r²SCAN run on SnCdZn2O4 [#156] finished: energy of formation = -1.3 eV per atom
PBEsol run on Fe4CoPt3B4 [#38] finished: energy of formation = -0.2 eV per atom
PBEsol run on HfPbSi2O8 [#143] finished: energy of formation = -2.3 eV per atom
LDA run on Ba2SrWS6 [#12] (remark: doubtful: it includes the strain energy of another functional's geometry) finished: energy of formation = -1.5 eV per atom
PET-OMat-S (machine-learned potential) run on ZnSn2Se3 [#71] finished: energy of formation = -0.4 eV per atom
rev-vdW-DF2 run on Hf3Zr2Se7Te3 [#156] finished: energy of formation = -1.2 eV per atom
r²SCAN run on In6BP2Sb5 [#160] finished: energy of formation = 0.0 eV per atom
vdW-DF2 run on CaFe2O4-type NaTi2O4 finished: energy of formation = -3.1 eV per atom
PET-OMat-S (machine-learned potential) run on In2Al2PSb3 [#115] finished: energy of formation = -0.1 eV per atom
PBEsol run on WTaCo8Al2 [#156] finished: energy of formation = -0.2 eV per atom
r²SCAN+rVV10 run on Sn2TiSSe5 [#156] finished: energy of formation = -0.7 eV per atom
HSE06 run on Hf4VRuN4 [#8] finished: energy of formation = -1.4 eV per atom
HSE06 run on Ti3Fe4In [P4/mmm] (remark: doubtful: it includes the strain energy of another functional's geometry) finished: energy of formation = 0.2 eV per atom
rev-vdW-DF2 run on Pb2GeI6 [#166] finished: energy of formation = -0.9 eV per atom
LAK run on Ge2SnSSe2 [#44] (remark: doubtful: it includes the strain energy of another functional's geometry) finished: energy of formation = -0.2 eV per atom
r²SCAN+D3(BJ)-ATM run on InGa3Al2N6 [#21] (remark: doubtful: it includes the strain energy of another functional's geometry) finished: energy of formation = -0.9 eV per atom
PBEsol run on Ti3Nb2C4 [#12] finished: energy of formation = -0.8 eV per atom
r²SCAN run on RbAgSiF6 [#149] finished: energy of formation = -2.9 eV per atom
PET-OMat-S (machine-learned potential) run on Sr2LiPd4Sb3 [#115] finished: energy of formation = -0.8 eV per atom
PBEsol run on Ba2NiO3F [#129] finished: energy of formation = -2.3 eV per atom
BLYP run on Li2RhO3 [Immm] (remark: doubtful: it includes the strain energy of another functional's geometry) finished: energy of formation = -1.5 eV per atom
PET-OMat-S (machine-learned potential) run on HfNbCrN3 [C2/m] (remark: not the ground state) finished: energy of formation = -1.1 eV per atom
PBEsol run on PuI3, sheet finished: energy of formation = -1.4 eV per atom
PBEsol run on VCu5 [Cmmm] finished: energy of formation = 0.1 eV per atom